{"formula": "Al₂Ir₃Ta", "sg": "P4/mmm", "case": "V_Ir[0] (13-fold site), 24-atom supercell", "xc": "SCAN", "density of states within about 0.4 eV of the Fermi level [states/eV per atom]": 0.321}
{"formula": "RuPdCaGe₂", "sg": "I4̄m2", "case": "In_Pd, substitution level 1/5", "xc": "r²SCAN", "density of states within about 0.4 eV of the Fermi level [states/eV per atom]": 0.465}
{"formula": "ordered Sr₀.₈₇₅Ca₀.₁₂₅Mg₀.₂₅Zn₀.₇₅", "sg": "Fmm2", "xc": "WC", "density of states within about 0.4 eV of the Fermi level [states/eV per atom]": 0.724}
{"formula": "W₂V", "sg": "I4/mmm", "case": "Sn_V, substitution level 1/9", "xc": "GGA-PBEsol", "density of states within about 0.4 eV of the Fermi level [states/eV per atom]": 0.586}
{"formula": "MoZrN₂", "sg": "P6̄m2", "case": "V_N[0] (next to 2 Mo and 3 Zr), 32-atom supercell", "xc": "HSE", "density of states within about 0.4 eV of the Fermi level [states/eV per atom]": 0.330}
{"formula": "GaPdMg", "sg": "P6̄m2", "case": "Ga_Pd[0], 36-atom supercell", "xc": "HSE", "density of states within about 0.4 eV of the Fermi level [states/eV per atom]": 0.271}
{"formula": "Ir₃Zr₅", "sg": "P6₃/mcm", "xc": "GGA-PBEsol", "density of states within about 0.4 eV of the Fermi level [states/eV per atom]": 0.842}
{"formula": "Cu2Al3", "sg": "P-3m1", "xc": "vdW-DF-cx", "density of states within about 0.4 eV of the Fermi level [states/eV per atom]": 0.272}